Calculated properties

| compound | symmetry | case | theory | remark | result |
|---|---|---|---|---|---|
| CH3N(CH)CH2* dissociation into CH3NCH* and CH2* on Cu(111) | - | - | r2SCAN+rVV10//rev-vdW-DF2 | the same calculation in rev-vdW-DF2 missed its lab check | activation barrier from the adsorbed reactant 1.26 eV |
| beta-silicon nitride | - | Ir dopant on a Si site, net spin 0 μB at charge -3 and 1 μB at charge -4 | HISS | a lower electronic state was found; an unsure charge correction; such barriers missed their lab check, and real ones can be far lower | classical capture barrier from the configuration-coordinate curves (electron capture at charge -3) 0.05 eV; Marcus capture barrier (electron capture at charge -3) 0.01 eV |
| an extra Ga atom in amorphous Si3N4 | - | Fermi level at mid-gap | r2SCAN meta-GGA | not checked against measurements; a learned potential made the glass; the guest binds to a flaw of the glass in some cells | most stable charge state 1 e |
| reaction Ti(N(CH3)2)* → Ti(CH3NCH2)* + H* on Al-terminated Al3Ti(110) | - | - | optB88-vdW//rev-vdW-DF2 | this method puts whole depositions too far uphill; the program warned about an electronic state | reaction energy (each species adsorbed separately) 0.09 eV |
| gas-phase DEA pathway from SiH(OSiH3) to the fragment anion SiH3O⁻ and its neutral counterpart SiH | - | - | PBE0-D3(BJ)//ωB97X-D3(BJ) | not checked against measurements | thermochemical threshold energy at 0 K 2.02 eV |
| the gas-phase addition WO2Cl2 + NH3 → W(NH2O)(OH)Cl2 | - | - | PBE0-D3(BJ) on a saddle from the learned potential OrbMol-v2 | not checked against measurements; DFT didn't confirm this saddle; strong spin-orbit coupling is left out | transition-state electronic energy relative to the separated reactants (singlet path, step 1 of 2) 376.1 kJ/mol |
| solid Co(C5Me5)2 | - | molecular crystal, space group Cmce, 2 formula units per primitive cell | rev-vdW-DF2 | this method missed its lab check on differences between like compounds; probably too high, as the crystal has no thermal expansion or disorder; the crystal has an imaginary mode; a very soft mode may overstate the entropy and pressure | sublimation entropy at 298 K and 1 bar 216 J/(mol K) |
| In-Ga-O in the amorphous phase (In:Ga at. ratio 1:5) | - | In atom (neighbours O at 2.08, 2.11, 2.15, 2.19 and 2.44 Å; nearest metal Ga at 3.15 Å; 4.59 Å from the defect) at an O vacancy (charge +1; the missing O was bonded to 4 Ga; nearest metals Ga at 1.9 Å, Ga at 2.1 Å, Ga at 2.4 Å, Ga at 2.4 Å and Ga at 3.2 Å) | LAK on r2SCAN geometries | a learned potential made the glass; this form is never the stable one in HSE06 | net s spin on the atom (in its PAW sphere) 0.007 electrons; net p spin on the atom (in its PAW sphere) 0.003 electrons; net d spin on the atom (in its PAW sphere) 0.001 electrons |
| gaseous TiCpMe | - | name: (cyclopentadienyl)(methyl)titanium | B2GP-PLYP-D3(BJ)//ωB97X-D3(BJ) | not checked against measurements; a ground state's spin is unsure; more diffuse functions might bind the anion more | adiabatic electron affinity 0.21 eV; anion vertical detachment energy 0.20 eV |
| rhodium metal | Fm-3m, cubic | Ir impurity | PBEsol on r2SCAN geometries | the same calculation in r2SCAN missed its lab check on differences between solutes | equilibrium activation energy of diffusion by vacancies, from its most stable site 4.61 eV |
| Al(CH3CH(CH2)CH3)(CH2CHCH2) adsorbed at the Al/Ir-terminated (110) face of IrAl | - | - | rev-vdW-DF2 | this method missed its lab check | formation energy (against Al(s), CH4(g) and H2(g)) 2.96 eV |
| the gas-phase dissociative electron attachment e⁻ + Pt(PF3)4 → Pt(PF3)3⁻ + PF3 | - | - | PBE0-D3(BJ)//ωB97X-D3(BJ) | not checked against measurements | thermochemical threshold energy at 0 K -0.39 eV |